Within r2SCAN, Ti2NbMn3 (P4/mmm) (-2.25% uniaxial strain along [001]) (remark: doubtful: the k-mesh, or the interpolation on it, may be too coarse) is found to have a N(E) within ~0.2 eV of E_F of 0.911 states/eV per atom. Within r²SCAN-L, TaW4MoC6 (P3m1) is found to have a calculated E_g of 0.00 eV. ZnInAsS (No. 160) (fixed CdInAsS cell) was studied in B1WC, where its calculated E_g equals 0.59 eV. Pd10InHgSe2 (I4/mmm) (-1% biaxial strain in the (001) plane) was studied in OFR2, where its N(E) within ~0.4 eV of E_F equals 0.367 states/eV per atom. Within PBEsol, CoSn2 (No. 140) is found to have a N(E) within ~0.2 eV of E_F of 0.489 states/eV per atom. Ca6SnSiO2 (No. 123) was studied in PBEsol, where its G_VRH equals 51.40 GPa, its VRH Young's modulus equals 121.0 GPa, its C11 equals 132.8 GPa, its C12 equals 24.99 GPa, its C13 equals 29.73 GPa and its C33 equals 128.3 GPa. YSc2InP (No. 123) was studied in SevenNet-0 (machine-learned potential), where its C44 equals 6.67 GPa and its ν (Hill average) equals 0.364. Fe3Ni (No. 10) (uniaxial [100] strain of +2%) was studied in PBEsol, where its N(E) within ~0.2 eV of E_F equals 0.985 states/eV per atom, its mean carrier speed at the Fermi energy equals 2.713 10⁵ m/s, its spin polarisation of the electronic states near the Fermi level equals -42.67 %, its largest local magnetic moment (spin contribution) equals 2.488 μ_B, its E(ε) − E(0) equals 4.168 meV atom⁻¹ and its uniaxial stress σ (positive in tension) equals 6.437 GPa. Within r²SCAN+D3(BJ), GaBiS (C2/m) (-0.5% biaxial strain in the (100) plane) is found to have a calculated direct band gap of 0.314 eV. Within r²SCAN0, ScGaNb2O8 (No. 2) (biaxially strained by +4.5% in the (010) plane) is found to have a calculated E_g of 5.39 eV. TaPt6Pb (Amm2) (-0.5% biaxial strain in the (100) plane) was studied in HSE06, where its calculated E_g equals 0.00 eV. Within r2SCAN, Sn4Zn4SeSTe6 (No. 2) is found to have a volume of 27.0 A^3/atom.